a-InGaO (In:Ga = 3:1), O atom (bonded to 2 In and 1 Ga; 3.70 Å from the defect) at interstitial H (charge -1; as a hydroxyl; nearest metals Ga at 2.3 Å, In at 2.7 Å, In at 2.8 Å, In at 2.9 Å and In at 3.1 Å) by DFT-r2SCAN (remark: not checked against measurements; a learned potential made the glass; metals trap two of the electrons, and in HSE06 such forms are almost never as stable as charge +1; includes a lasting rearrangement of the glass; without the cell's charged background, about 0.2 eV higher per unit of positive charge; with the core hole its sign may differ) -> initial-state O 1s binding-energy shift (relative to its element's mean in the defect-free film) 0.10 eV, initial-state O 1s binding-energy shift (relative to the same atom without the defect) -0.30 eV
cubic Y2O3 (space group Ia-3), Al migration by the interstitial mechanism, path: the lowest for long-range travel, charge +1 by DFT-HSE06 (remark: a rival form or path lies close; not checked against measurements) -> lowest principal value of the saddle's elastic dipole less the ground state's orientation average (positive if it expands the crystal) -1.6 eV, middle principal value of the saddle's elastic dipole less the ground state's orientation average (positive if it expands the crystal) 3.7 eV, highest principal value of the saddle's elastic dipole less the ground state's orientation average (positive if it expands the crystal) 15.5 eV
Al₂O₃ on InGa₃Zn₂O₈ (both amorphous), N on O's site with added H (charge 0; 1.0 Å into the amorphous InGa3Zn2O8 from the interface; nearest its centre are H at 0.5 Å, N at 0.5 Å and Ga at 2.1 Å) in a stack by PBEsol on HSE06 geometries (remark: atoms' shifts narrowly missed their lab check; one small model of the interface) -> initial-state Ga 2p binding-energy shift caused by the defect (one atom 2.1 Å from the defect's centre) -0.07 eV, initial-state Zn 2p binding-energy shift caused by the defect (one atom 2.1 Å from the defect's centre) 0.03 eV, initial-state Al 2p binding-energy shift caused by the defect (one atom 2.1 Å from the defect's centre) -0.01 eV, initial-state O 1s binding-energy shift caused by the defect (one atom 2.5 Å from the defect's centre) 0.07 eV, initial-state O 1s binding-energy shift caused by the defect (mean over 2 atoms 2.8 Å from the defect's centre) -0.07 eV, initial-state O 1s binding-energy shift caused by the defect (one atom 3.0 Å from the defect's centre) 0.00 eV
gas-phase protolysis SiH3N(CH3)2 + HN(CH3)2 → SiH2(N(CH3)2)2 + H2 by ωB97X-D3(BJ) -> Si-N distance (new bond in the first product) 1.71 Å, Si-N Mayer bond order (new bond in the first product) 1.12, Hirshfeld charge on the Si in the first product 0.38 e, H-H distance (new bond in the second product) 0.76 Å, H-H Mayer bond order (new bond in the second product) 1.00
IrSi (space group Pnma), Au on Ir's site, rich limits set by the pure elements or spontaneous vacancies, ignoring other compounds by PBEsol on r²SCAN geometries (remark: not checked against measurements) -> solution energy (Ir-rich, Au from bulk Au) 0.99 eV, solution energy (Si-rich, Au from bulk Au) -0.47 eV
the reaction Si2Cl6* → SiCl2SiCl3* + Cl* on Si-terminated tetragonal MoSi2(112) precovered with 12.1 F per nm², 1.24 nm² cell by harmonic transition-state theory on RPBE//rev-vdW-DF2 (remark: the surface itself rearranges; the layer rearranges into a higher form than its reference, and a lower one may exist; may include a further rebuilding of the surface; may be too fast, as any rise to the separated fragments isn't counted; the reactant is unbound in this method, so this means little) -> log10 of the forward rate constant in s⁻¹ (200 °C) -50.8, log10 of the forward rate constant in s⁻¹ (300 °C) -39.9, log10 of the forward rate constant in s⁻¹ (400 °C) -32.3
pristine Ta(110), surface Ta atom (bonded to 10 Ta, and to 2 C of the adsorbate; 0.1 Å above the adsorbate-free surface's top heavy atom) beside intact adsorbed HfCp(NMe2)3, adsorbate coverage of 0.81 per nm² by r²SCAN ΔSCF on r²SCAN+rVV10 geometries (remark: its lab check passed, but had no case like this; partly dissociated, with a bond stretched by over 18%) -> core-level Ta 4f7/2 binding energy (from the Fermi level, calibrated to one measured line) 22.23 eV, core-level Ta 4f7/2 binding-energy shift (relative to the substrate's own line) 0.66 eV, initial-state part of the Ta 4f7/2 shift (relative to the substrate's own line) 0.74 eV, final-state (screening) part of the Ta 4f7/2 shift (relative to the substrate's own line) -0.08 eV
polar orthorhombic HfO₂ (space group Pca2₁), (Hᵢ–Sr_Hf) defect complex, charge 0, spin 1/2, about C1 symmetry, nucleus: O with 1 O at 2.06 Å, 2 Hf at 2.08 to 2.09 Å and 1 Sr at 2.32 Å, with the most spin by r²SCAN on HSE06 geometries (remark: this charge is never the stable one; the electron may be partly the host's own; in a test radical the isotropic part was over 25% off the all-electron value) -> isotropic ¹⁷O hyperfine coupling a -87.0 MHz, axial ¹⁷O hyperfine coupling b (A∥ = a + 2b) -91.5 MHz
a shorted capacitor of polar (Pca21) Hf0.5Zr0.5O2 (111) between Ru(0001) electrodes, 6 cation planes thick, ordered alloy, hcp Ru strained to fit the film, abrupt single-domain model, polarization counted from cubic fluorite, with V in place of all the outermost cations and 1/2 O added for each outermost cation at its top interface, polarized toward the top interface by RPBE on r²SCAN+rVV10 geometries (remark: the same calculation in HSE06 missed its lab check; sensitive to spin; the film became distorted at an interface) -> electron barrier (interface that the polarization points away from) 1.71 eV, electron barrier (interface that the polarization points toward) 2.43 eV, hole barrier (interface that the polarization points away from) 2.41 eV, hole barrier (interface that the polarization points toward) 1.69 eV
reaction Pt(CH3)2(CO)2* → Pt(CH3)2(CO)* + CO* on Si-terminated PtSi(011) (axes b < a < c) precovered with 3.8 N(CH3)2 per nm², lateral cell area: 1.58 nm² by optB88-vdW//rev-vdW-DF2 (remark: the same calculation in rev-vdW-DF2 missed its lab check on clean surfaces' barriers) -> activation barrier from the adsorbed reactant 0.42 eV, energy of the transition state relative to the gas-phase reactant -0.45 eV, energy of the transition state less that on the clean surface, both relative to the gas 0.37 eV
amorphous In-Ga-Zn-O (In:Ga:Zn = 3:1:1), mean spectrum of 8 random O atoms, defect-free, melt-quenched sample 5, broadened by 1 eV, energy scale aligned to the experimental peak of ZnO by LAK with a full core hole on r²SCAN geometries (remark: not checked against measurements; a learned potential made the glass) -> peak cross-section of the O K-edge absorption (1st of 2 peaks) 0.96 Mb, peak cross-section of the O K-edge absorption (2nd of 2 peaks) 0.74 Mb
amorphous In-Ga-Zn-O (In:Ga:Zn = 2:1:3), O atom (bonded to 1 In and 4 Zn; 2.98 Å from the defect) at an O vacancy with one H 2.6 Å away (charge -1; as H on metal; the missing O was bonded to 3 In and 1 Zn; the metals nearest to the vacant site are In at 1.8 Å, Zn at 2.3 Å, In at 2.3 Å, In at 2.6 Å and Zn at 2.8 Å) by LAK on r²SCAN geometries (remark: such values missed their lab check; a learned potential made the glass; it may ionize in a larger cell; metals trap two of the electrons, and in HSE06 such forms are almost never as stable as charge +1) -> quadrupole coupling C_Q of ¹⁷O -1.23 MHz
SiO₂ on unstrained Si₀.₂₅Ge₀.₇₅(001), O atom (bonded to 2 Si at 1.62 Å with an angle of 124°; 3.3 Å from the defect's centre; 2.2 Å into the amorphous SiO2 from the interface) at a Ge dangling bond (backed by two Si and one Ge) with added F (charge 0; 0.6 Å into the Si0.25Ge0.75 from the interface) in a stack by PBEsol ΔSCF on HSE06 geometries (remark: atoms' shifts narrowly missed their lab check; one small model of the interface; the alloy is an ordered stand-in) -> core-level O 1s binding-energy shift (relative to the mean line inside the amorphous SiO2 without the defect) -0.54 eV, initial-state part of the O 1s shift (relative to the mean line inside the amorphous SiO2 without the defect) -0.34 eV, final-state (screening) part of the O 1s shift (relative to the mean line inside the amorphous SiO2 without the defect) -0.20 eV
Cu (space group Fm-3m), kink in the A step (close-packed, with a square microfacet) on the (111) surface, unreconstructed, from the vicinal (659) surface with kinks 8.8 Å apart and terraces 8.3 Å wide by r²SCAN+rVV10 on rescaled PBEsol geometries (remark: this method missed its lab check) -> mean distance between thermal kinks (estimated at 25 °C for independent kinks) 33 nm
H₂O* → OH* + H* on Cp-precovered Mo(321) (2.4 Cp/nm²), lateral cell area: 1.67 nm² by optB88-vdW//rev-vdW-DF2 (remark: the same calculation in rev-vdW-DF2 missed its lab check on clean surfaces' barriers; the layer has a lower arrangement that the search missed; the clean surface's cell may differ in width) -> energy of the transition state less that on the clean surface, both relative to the gas 0.25 eV
gaseous CHF2CF2CHF2, name: 1,1,2,2,3,3-hexafluoropropane by CCSD(T)//ωB97X-D3(BJ) -> vertical ionization energy 12.92 eV, adiabatic ionization energy 11.73 eV